We ran DFT (PBEsol) on B diffusion along the Σ11 (113)[1-10] symmetric tilt grain boundary in bcc Mo (remark: the same calculation in r2SCAN missed its lab check) and found that its migration activation energy E$_m$ of the B interstitial along [1$\bar{1}$0] is 2.06 eV and its migration activation energy E$_m$ of the B interstitial along [33$\bar{2}$] is 3.91 eV.